3C-SiC (F-43m) with Ga on 3.12% of the C sites (1.5×10²¹ cm⁻³), periodic array of neutral dopants, at the undoped r2SCAN lattice, no spin-orbit coupling | LAK on r2SCAN geometries (remark: not checked against measurements; the valence band edge is ill-defined) | calculated mean energy of the lowest majority-spin impurity band in the gap (above the valence band edge) 0.61 eV | calculated bottom of the lowest majority-spin impurity band in the gap (above the valence band edge) 0.43 eV | calculated top of the lowest majority-spin impurity band in the gap (above the valence band edge) 1.08 eV | occupancy of the lowest majority-spin impurity band in the band gap 100 % | share on Ga of the lowest majority-spin impurity band in the gap 31 % | share on Ga's neighbors of the lowest majority-spin impurity band in the gap 26 %
4H-SiC (P63mc) with Bi on 2.78% of the C sites (1.3×10²¹ cm⁻³), periodic array of neutral dopants, site beside 4 Si (hexagonal), at the undoped r2SCAN lattice, site symmetry 3m, no spin-orbit coupling | r2SCAN (remark: not checked against measurements; another form is close in energy, and other methods may prefer it; the valence band edge is ill-defined) | calculated mean energy of the lowest majority-spin impurity band in the gap (above the valence band edge) 0.23 eV | calculated bottom of the lowest majority-spin impurity band in the gap (above the valence band edge) -0.02 eV | calculated top of the lowest majority-spin impurity band in the gap (above the valence band edge) 0.92 eV | occupancy of the lowest majority-spin impurity band in the band gap 100 % | share on Bi of the lowest majority-spin impurity band in the gap 28 % | share on Bi's neighbors of the lowest majority-spin impurity band in the gap 14 %